trigonal InGa$_2$N$_2$As (space group #156) by r2SCAN meta-GGA → volume 16.3 Å³ per atom
CdHg2S3 (space group P1) by rVV10 → volume 23.9 Å³ per atom
monoclinic AgZnCo$_4$Zr$_4$ (space group #12) by DFT (PBEsol) → volume 15.6 Å³ per atom
monoclinic Bi$_2$SrO$_4$ (space group #12) by PET-MAD-S 1.6+D3(BJ) (machine-learned potential) → volume 18.1 Å³ per atom
monoclinic CdCu$_2$SiS$_2$Te$_2$ (space group #5), uniaxial strain ε = -2% along [001] by PET-OMat-S (machine-learned potential) → volume 23.6 Å³ per atom
orthorhombic CuPt$_2$Ir (space group #47) by vdW-DF-cx → volume 14.1 Å³ per atom
SrCaZn2Sn2 (space group P3m1) by PET-OMAD-S (machine-learned potential) → volume 24.2 Å³ per atom
orthorhombic Pt$_2$BaP$_4$ (space group #71) by r²SCAN+SOC → volume 19.8 Å³ per atom